{"compound": "NaCd₂AlTe₄", "space_group": "#121", "method": "DFT (r2SCAN)", "formation energy per atom [eV per atom]": -0.69}
{"compound": "GaAl4P5", "space_group": "R3m", "method": "r²SCAN+rVV10", "formation energy per atom [eV per atom]": -0.69}
{"compound": "Cr2Te2Se", "space_group": "P63/mmc", "method": "r²SCAN+rVV10", "formation energy per atom [eV per atom]": -0.56}
{"compound": "Sn2OIF", "space_group": "P21/m", "method": "DFT (r2SCAN)", "formation energy per atom [eV per atom]": -1.39}
{"compound": "Sc₂NS", "space_group": "#227", "method": "DFT (r2SCAN)", "formation energy per atom [eV per atom]": -2.10}
{"compound": "Sc₃SiC₃", "space_group": "#186", "method": "DFT (r2SCAN)", "formation energy per atom [eV per atom]": -0.51}
{"compound": "InN", "space_group": "#186", "method": "DFT (r2SCAN)", "formation energy per atom [eV per atom]": -0.09, "experimental value": "InN (wurtzite, P63mc): formation enthalpy -21 kJ/mol (298 K)"}
{"compound": "TlSrMg₃V₃O₁₂", "space_group": "#74", "method": "DFT (r2SCAN)", "formation energy per atom [eV per atom]": -2.73}